Calculated properties

Task: estimate the SevenNet-0 (machine-learned potential) result for ErFeC2 [Amm2].
Answer: Voigt–Reuss–Hill shear modulus 60.56 GPa, Hill Young's modulus EH 161.5 GPa, Poisson's ratio νH in the Hill approximation 0.334, aggregate compressional wave velocity VP 5.323 km/s, polycrystalline shear wave velocity 2.659 km/s and Debye temperature ΘD from the average sound velocity 388.2 K

Task: estimate the PET-OMat-S (machine-learned potential) result for Mo6NiTa2 [No. 12].
Answer: Voigt–Reuss–Hill shear modulus 73.90 GPa, Hill Young's modulus EH 199.6 GPa, Poisson's ratio νH in the Hill approximation 0.350, aggregate compressional wave velocity VP 5.256 km/s, polycrystalline shear wave velocity 2.524 km/s and Debye temperature ΘD from the average sound velocity 336.4 K

Q: What does PET-MAD-S 1.6 (machine-learned potential) give for Cd2Hg2S3Se [No. 6]?
A: The Voigt–Reuss–Hill shear modulus is 13.51 GPa, the Hill Young's modulus EH is 37.44 GPa, the Poisson's ratio νH in the Hill approximation is 0.385, the aggregate compressional wave velocity VP is 3.405 km/s, the polycrystalline shear wave velocity is 1.470 km/s and the Debye temperature ΘD from the average sound velocity is 165.7 K.

Q: What does rVV10 give for C7H3F2N [No. 11]?
A: The Voigt–Reuss–Hill shear modulus is 5.07 GPa, the Hill Young's modulus EH is 13.50 GPa and the Poisson's ratio νH in the Hill approximation is 0.332.

Q: What does MACE-MPA-0 (machine-learned potential) give for Ge2In4La2Ni [No. 139]?
A: The Voigt–Reuss–Hill shear modulus is 32.94 GPa, the Hill Young's modulus EH is 84.54 GPa, the C11 is 107.9 GPa, the C12 is 45.93 GPa, the C13 is 39.11 GPa and the C33 is 120.4 GPa.

Q: What does PET-OMat-S (machine-learned potential) give for As2CaIn2 [No. 194]?
A: The Voigt–Reuss–Hill shear modulus is 26.71 GPa, the Hill Young's modulus EH is 66.74 GPa, the C11 is 83.59 GPa, the C12 is 23.47 GPa, the C13 is 26.50 GPa and the C33 is 79.16 GPa.

Task: estimate the SevenNet-l3i5 (machine-learned potential) result for Se4SiZr [No. 88].
Answer: Voigt–Reuss–Hill shear modulus 26.90 GPa, Hill Young's modulus EH 72.65 GPa, C11 134.0 GPa, C12 60.99 GPa, C13 57.88 GPa and C33 110.8 GPa

Q: What does PBEsol give for Hg2MgTe4Zn [No. 82] (constrained to the CdHg2ZnTe4 lattice)?
A: The Voigt–Reuss–Hill shear modulus is 15.32 GPa, the Hill Young's modulus EH is 40.86 GPa, the C11 is 52.92 GPa, the C12 is 34.39 GPa and the C13 is 34.86 GPa.

Q: What does SevenNet-0 (machine-learned potential) give for AgCuHgSe4Sn [No. 40]?
A: The Voigt–Reuss–Hill shear modulus is 6.27 GPa, the Hill Young's modulus EH is 17.85 GPa, the highest Γ-point phonon frequency of the simulation cell is 211.0 cm^-1, the relative energy vs. I-4 ordering is 27.83 meV/atom, the Poisson's ratio νH in the Hill approximation is 0.423 and the aggregate compressional wave velocity VP is 2.766 km/s.

Task: estimate the PET-OMat-S (machine-learned potential) result for FeTa3 [No. 223].
Answer: Voigt–Reuss–Hill shear modulus 69.01 GPa, Hill Young's modulus EH 185.5 GPa, C11 345.7 GPa, C12 124.4 GPa, C44 49.81 GPa and Poisson's ratio νH in the Hill approximation 0.344

Q: What does r²SCAN give for AuKSe2Te [No. 15]?
A: The Voigt–Reuss–Hill shear modulus is 4.84 GPa, the Hill Young's modulus EH is 13.18 GPa, the Poisson's ratio νH in the Hill approximation is 0.362, the aggregate compressional wave velocity VP is 2.005 km/s and the polycrystalline shear wave velocity is 0.931 km/s.

Task: estimate the SevenNet-0 (machine-learned potential) result for CuLa2Ni [No. 225].
Answer: Voigt–Reuss–Hill shear modulus 9.37 GPa, Hill Young's modulus EH 26.75 GPa, energy relative to the P21/m phase 54.39 meV/atom, Poisson's ratio νH in the Hill approximation 0.427, aggregate compressional wave velocity VP 3.190 km/s and polycrystalline shear wave velocity 1.138 km/s

Task: estimate the EAM (force field) result for L12 CoNi3 [No. 221] (remark: doubtful: the cell is unstable against strain in DFT).
Answer: Voigt–Reuss–Hill shear modulus 79.71 GPa, Hill Young's modulus EH 208.4 GPa, C11 238.6 GPa, C12 151.0 GPa, C44 119.0 GPa and Poisson's ratio νH in the Hill approximation 0.307

Task: estimate the SevenNet-0 (machine-learned potential) result for CuNiTiW [No. 6] (remark: doubtful: it relaxed to a cell whose proportions differ from the given one's by over 8%).
Answer: Voigt–Reuss–Hill shear modulus 48.52 GPa, Hill Young's modulus EH 135.4 GPa, Poisson's ratio νH in the Hill approximation 0.395, aggregate compressional wave velocity VP 5.086 km/s, polycrystalline shear wave velocity 2.119 km/s and Debye temperature ΘD from the average sound velocity 299.0 K

Task: estimate the PBEsol result for BeHg6Te7 [No. 146].
Answer: Voigt–Reuss–Hill shear modulus 15.69 GPa, Hill Young's modulus EH 42.05 GPa, C11 68.76 GPa, C12 33.17 GPa, C13 29.07 GPa and C33 73.95 GPa

Task: estimate the PET-OMat-S+D3(BJ) (machine-learned potential) result for Al2AsP [No. 166] (constrained to the Ga2PAs lattice).
Answer: Voigt–Reuss–Hill shear modulus 37.59 GPa, Hill Young's modulus EH 96.93 GPa, C11 133.8 GPa, C12 53.46 GPa, C13 39.93 GPa and C33 156.0 GPa